First-principles data

HSE06 ΔSCF on r²SCAN+rVV10 geometries predicts that a surface Ga atom (bonded to 4 O, and to Cl of the adsorbate; 2.0 Å below the adsorbate-free surface's top heavy atom) beside reacted TaCl5 (split into Cl4Ta (on In and O) and Cl (on Ga)) on OH-terminated amorphous InGaZnO4 (6.9 OH nm⁻²) (coverage 0.86 per nm²) (remark: its lab check passed, but had no case like this; one small patch, and a learned potential made the glass; the surface is metastable, as it has a lower form; its calibration, in a metal, may not carry over; other products may be lower) has a core-level Ga 2p3/2 binding energy (from the vacuum level of the adsorbate-free surface, calibrated to one measured line) of 1122.08 eV.